Simulation summary

[HSE06-D3(BJ)//r2SCAN+rVV10] adsorbate-free GaAs(001)-β2(2×4), reaction CBr4(g) → CBr3* + Br* (dissociative adsorption) at the two atoms of one dimer (bare As and bare As), the dimer is a top one, 2.55 nm² cell (remark: not checked against measurements; the adsorbed state is at another site): adsorption energy before reaction (negative if bound) = -0.94 eV
[ωB97X-D3(BJ)] the transition state of the gas-phase ligand exchange SiH2ICH2CH3 + Zn(C2H5)2 → SiH2(CH2CH3)2 + Zn(C2H5)I, singlet path: modulus of the imaginary frequency ω‡ = 253 1/cm, Si–Zn distance for the extra bond between the two reactants = 2.56 angstrom, Si-Zn Mayer bond order (extra bond between the reactants) = 0.25, H–Zn distance for the extra bond between the two reactants = 2.18 angstrom, H-Zn Mayer bond order (extra bond between the reactants) = 0.12, sum of Hirshfeld charges on the atoms of the first reactant = -0.06 e
[HSE06 on r2SCAN geometries] In-Zn-O in the amorphous phase (In:Zn at. ratio 1:2), H atom (neighbours Zn at 1.72 Å (which has 4 O), Zn at 1.87 Å (3 O); nearest O at 2.65 and 2.66 Å) at an O vacancy with one H 2.9 Å away (charge -1; as H on metal; the missing O was bonded to 4 Zn; the metals nearest to the vacant site are Zn at 1.5 Å, Zn at 1.6 Å, Zn at 1.8 Å, Zn at 2.3 Å and Zn at 3.2 Å) (remark: such values missed their lab check, which had only other elements; a learned potential made the glass; it may ionize in a larger cell; metals trap two of the electrons, and in HSE06 such forms are almost never as stable as charge +1): ²H quadrupole coupling constant C_Q = 0.045 MHz, asymmetry ηQ of the quadrupole coupling tensor = 0.36
[RPBE//r2SCAN+rVV10] MnCl2(10-14) facet, reaction Mn* + 2 Cl* + CH3OH(g) → Mn vacancy + MnCl(OCH3)(g) + HCl(g) at a top Mn atom (originally bonded to 5 Cl), 1.58 nm² cell (remark: r2SCAN+rVV10 missed its lab check on which materials etch): overall reaction energy per atom removed = 1.86 eV